DFT results

When a Ca$_{\mathrm{Y}}$ center in YHfCo$_{4}$ intermetallic (F-43m) (1 out of 4) is calculated with r2SCAN (remark: doubtful: two programs disagree under PBEsol), the cell spin magnetic moment is 15.25 Bohr magnetons.
When a Ge$_{\mathrm{Cu}}$ center in copper(I) oxide (Cu$_{2}$O) (Pn-3m) (6.25% Ge-doped) is calculated with mBEEF (remark: doubtful), the cell spin magnetic moment is 0.358 Bohr magnetons and the maximum site-projected spin moment is 0.062 Bohr magnetons.
When a Rh$_{\mathrm{Mg}}$ center in B8 magnesium telluride (1 out of 18) is calculated with SCAN+rVV10, the cell spin magnetic moment is 1 Bohr magnetons and the maximum site-projected spin moment is 0.769 Bohr magnetons.
When a Cu$_{\mathrm{i}}^{×}$ center in sodium peroxide (NaO) (P6$_{3}$/mmc) (cell size N$_{atoms}$ = 32) is calculated with AM05, the cell spin magnetic moment is 1 Bohr magnetons and the maximum site-projected spin moment is 0.254 Bohr magnetons.
When a F$_{\mathrm{O}}$ center (site 4 of 8) in lanthanum aluminum tantalum oxide (LaAlTa$_{2}$O$_{8}$) (Cm) (12.5% F-doped) is calculated with HSE06 (remark: doubtful), the cell spin magnetic moment is 0.333 Bohr magnetons and the maximum site-projected spin moment is 0.177 Bohr magnetons.
When a V$_{\mathrm{Pt}}^{×}$ center in cobalt platinum fluoride (CoPtF$_{6}$) (P-31c) (cell size N$_{atoms}$ = 48) is calculated with PBEsol, the cell spin magnetic moment is 22 Bohr magnetons and the maximum site-projected spin moment is 2.730 Bohr magnetons.
When a V$_{\mathrm{In}}^{×}$ center (6-fold site) in cadmium indium gallium oxide (CdInGaO$_{4}$) (Cm) (cell size N$_{atoms}$ = 28) is calculated with r2SCAN, the cell spin magnetic moment is 3 Bohr magnetons and the maximum site-projected spin moment is 0.531 Bohr magnetons.
When a neutral As vacancy (site 4 of 4) in Al2PAs (P3m1) (64-atom cell) is calculated with r2SCAN (remark: doubtful), the cell spin magnetic moment is 1 Bohr magnetons.